[GGA-PBEsol] In2Ga2S3Te [Pm], lead substitutional on indium (PbIn) (6-fold site), substituted fraction x = 1/8 (remark: doubtful: it relaxed to a cell whose proportions differ from the given one's by over 8%): total spin moment m_s of the cell = 0.445 Bohr magnetons, highest spin magnetic moment among all atomic sites = 0.059 Bohr magnetons
[r²SCAN] HfCrRuAl [F-43m], neutral hafnium-on-ruthenium antisite (HfRu), cell size N_atoms = 32 (remark: doubtful: the moment doesn't fit the electron count, so bands are partly filled on this k-mesh): total spin moment m_s of the cell = 20.67 Bohr magnetons, highest spin magnetic moment among all atomic sites = 3.154 Bohr magnetons
[GGA-PBEsol] SbTe [P-3m1], Re substituting for Sb (site 2 of 3), 1 in 18 (remark: doubtful): total spin moment m_s of the cell = 0.049 Bohr magnetons, highest spin magnetic moment among all atomic sites = 0.016 Bohr magnetons
[SOGGA] wolframite-type MgMoO4, tantalum substitutional on molybdenum (TaMo), substituted fraction x = 1/4: total spin moment m_s of the cell = 0.999 Bohr magnetons, highest spin magnetic moment among all atomic sites = 0.140 Bohr magnetons